We ran DFT-PBEsol on the (010) surface of InAl3P4 [Cm] (9.8-Å-thick slab) and found that its electron affinity χ is 4.0 eV. When Ti2GaGe3 [Pm] is calculated with DFT-r2SCAN, the volume per atom is 16 Å³/atom. We ran DFT-r2SCAN on the (100) surface of Rh2AgGa2 [P4/mbm] (14.2 Å film) and found that its mean NN distance is 2.548 Å, its slab thickness between the outermost nuclei is 12.78 Å and its shortest interatomic distance is 2.471 Å. When Ga2GeO [Fdd2] is calculated with DFT-PBEsol, the calculated energy band gap is 0.0 eV. We ran DFT-HSE06 on the (11-20) surface of In3Al2N2P3 [R3m] (3.8-Å-thick slab) and found that its electron affinity χ is 3.4 eV. When a neutral Hf vacancy in HfTiMo2N2 [Pm] (24-atom cell) is calculated with DFT-r2SCAN, the mean outward relaxation of the nearest neighbours around the defect is 0.017 Å and the maximum host-atom displacement Δr_max is 0.186 Å. When a (110) surface slab of Sn3AsTe2 (film thickness ~12 Å, plane indexed on the ordered lattice, Pb replacing the outermost Sn atoms) is calculated with DFT-r2SCAN, the calculated energy band gap is 0.0 eV. We ran PET-OMat-S (machine-learned potential) on the (10-10) surface of Nb2FeGa3 [P63/mmc] (8.7-Å-thick slab) and found that its surface formation energy is 1.5 J m-2. We ran DFT (LDA) on the (110) surface of Rh2ZnGe [P4/mmm] (8.5-Å-thick slab) and found that its work function is 5.1 eV. When the (11-20) surface of BaGaAl [P-6m2] (4.4-Å-thick slab) is calculated with DFT-PBEsol, the work function is 2.9 eV. We ran DFT-r2SCAN on the (10-11) surface of MgRh2Bi4 [R-3m] (7.7-Å-thick slab) and found that its D(E) averaged from about 0.2 eV below to about 0.2 eV above EF is 0.648 states/eV per atom. We ran DFT-PBEsol on a Cu dopant on a Ga site (Cu(Ga)) (6-fold site) in Ca2Ga2O5 [Ima2] (1 out of 8) and found that its ΔE_sub is 3.8 eV. When a Lu dopant on an Y site (Lu(Y)) in yttrium tetraboride [P4/mbm] (1 out of 8) is calculated with r²SCAN+SOC, the D(E) averaged from about 0.4 eV below to about 0.4 eV above EF is 0.110 states/eV per atom. We ran DFT-r2SCAN on a neutral Au antisite on the Ir site (Au(Ir)) (site 1 of 3) in Ir5AuZn6 [Immm] (relative to the pure elements, supercell of 24 atoms) and found that its formation energy E_f is -0.3 eV. We ran optB88-vdW on Ba2Mg3AlGe4 [P-4m2] and found that its D(E) averaged from about 0.4 eV below to about 0.4 eV above EF is 0.196 states/eV per atom. We ran DFT-HSE06 on the (110) surface of V2Sn [I4/mmm] (6.9 Å film) (remark: doubtful: it includes the strain energy of another functional's geometry) and found that its surface formation energy is 1.7 J m-2. When Sb substituting for Se (site 3 of 4) in TiMo3Se8 [Pmm2] (1 in 16) is calculated with rMS-RPBEl, the D(E) averaged from about 0.4 eV below to about 0.4 eV above EF is 0.511 states/eV per atom. We ran r²SCAN+rVV10 on WSnS2Te2 [Cm] and found that its D(E) averaged from about 0.4 eV below to about 0.4 eV above EF is 0.371 states/eV per atom. We ran DFT-r2SCAN on CuAl5 [Pmmm] and found that its length of lattice vector a is 2.750 Å, its unit-cell edge length b is 3.883 Å, its c-axis length is 8.497 Å, its mass per unit volume is 3.632 g/cm^3, its mean NN distance is 2.710 Å and its shortest interatomic distance is 2.643 Å. We ran DFT-PBEsol on Mg3Y4Ru2 [P2/m] and found that its calculated energy band gap is 0.0 eV. When the (010) surface of Sc2RuGeSi [C2/m] (6.1 Å film) is calculated with DFT-HSE06, the work function is 4.0 eV. We ran DFT-PBEsol on a Hg dopant on a Ga site (Hg(Ga)) (10-fold site) in ScPdGa4 [P21/m] (1 out of 16) and found that its D(E) averaged from about 0.4 eV below to about 0.4 eV above EF is 0.322 states/eV per atom. We ran DFT-PBEsol on the (100) surface of PdCu3 [I4/mmm] (5.5-Å-thick slab) (remark: doubtful: the k-mesh, or the interpolation on it, may be too coarse) and found that its work function is 4.8 eV. We ran BLYP on the (100) surface of CaRuCoSi2 [I-4m2] (12.0-Å-thick slab) (remark: doubtful: it includes the strain energy of another functional's geometry) and found that its surface formation energy is 1.4 J m-2. When an Al dopant on a Mn site (Al(Mn)) in PbMn2O6 [P-31m] (1 out of 6) is calculated with MVS (remark: not the ground state), the D(E) averaged from about 0.4 eV below to about 0.4 eV above EF is 0.257 states/eV per atom, the spin polarization around the Fermi energy is 99.06 %, the total magnetic moment per cell is 14 Bohr magnetons and the maximum local spin moment is 2.975 Bohr magnetons. We ran SCAN+rVV10 on NaLiRa2Ag2As4 [C222] and found that its D(E) averaged from about 0.4 eV below to about 0.4 eV above EF is 0.178 states/eV per atom. We ran DFT-r2SCAN on a Zn dopant on a Pt site (Zn(Pt)) in filled skutterudite ThPt4Ge12 (1 out of 8) and found that its ΔE_sub is 1.9 eV. We ran PBEsol+SOC on the (0001) surface of Co2Si3 [P-3m1] (4.6 Å film) (remark: doubtful: a missing or small moment may come from starting with too little spin, or none) and found that its work function is 4.7 eV. When a vanadium dopant on a W site (site 2 of 3) in Ta3W3C2N4 [P3m1] (dopant: V, 16.7%) is calculated with rev-vdW-DF2, the D(E) averaged from about 0.4 eV below to about 0.4 eV above EF is 0.205 states/eV per atom. When an As dopant on a S site (As(S)) (site 1 of 3) in La3MnGaS7 [P63] (1 out of 14) is calculated with DFT-HSE06 (remark: not the ground state; doubtful: it includes the strain energy of another functional's geometry), the ΔE_sub is 3.2 eV. We ran DFT-HSE06 on the (101) surface of Pt4Ag [I4/m] (9.9-Å-thick slab) (remark: doubtful: it includes the strain energy of another functional's geometry) and found that its surface formation energy is 2.0 J m-2. When HgGa4As4S [R3m] is calculated with AM05, the calculated energy band gap is 0.3 eV.